{"compound": "monoclinic InCl2I", "space_group": "C2/m", "method": "evGW0@r2SCAN", "calculated smallest direct gap [eV]": 5.152}